PET-MAD-S 1.6 (machine-learned potential) run on MoNb₅C₃B₃ (space group #156) finished: modulus of rigidity (Hill average) = 97.33 GPa, VRH-averaged elastic modulus E = 263.7 GPa, elastic constant C11 = 442.9 GPa, elastic constant C12 = 205.9 GPa, elastic constant C13 = 271.7 GPa, elastic constant C33 = 338.6 GPa
r2SCAN meta-GGA run on Mg2SnSiO6 (space group R3) finished: modulus of rigidity (Hill average) = 103.0 GPa, VRH-averaged elastic modulus E = 258.7 GPa, elastic constant C11 = 373.9 GPa, elastic constant C12 = 142.7 GPa, elastic constant C13 = 76.91 GPa